Calculated properties

r2SCAN with HSE06 band edges run on ullmannite-type IrSbSe [P213], Ir vacancy (remark: further charges may be stable) finished: (-3/-2) defect level above the top of the valence band = 1.34 eV, (-3/-2) defect level below the bottom of the conduction band = 0.56 eV
DD-RSH-CAM run on orthorhombic Sc2Te3 [Fddd], Mg dopant on a Sc site, Wyckoff site 16g, x = 0.12, y = 0.12, z = 0.37 finished: (-1/0) defect level above the top of the valence band = 0.00 eV, (-1/0) defect level below the bottom of the conduction band = 0.68 eV
r2SCAN+rVV10 with HSE06 band edges run on BaGa2As2 [P21/c], Se on As's site, site 4e at 0.29 0.11 0.97 (remark: further charges may be stable) finished: (-1/+1) defect level above the top of the valence band = 1.34 eV, (-1/+1) defect level below the bottom of the conduction band = 0.39 eV
r2SCAN+rVV10 with HSE06 band edges run on cadmoselite (CdSe), Li dopant on a Cd site finished: (-1/0) defect level above the top of the valence band = 0.10 eV, (-1/0) defect level below the bottom of the conduction band = 1.49 eV [observed: CdSe (P63mc): defect level above the valence band = 0.109 eV (for Li, acceptor)]